formula & space group & functional & remark & excess enthalpy over a mechanical mixture of R$\bar{3}$ La$_2$ScAlO$_6$ and R$\bar{3}$ Y$_2$ScAlO$_6$ [meV per atom] \\
\hline
AlScYLaO$_6$ & R3, rhombohedral & PW91 & doubtful: it includes the strain energy of another functional's geometry & 5.753 \\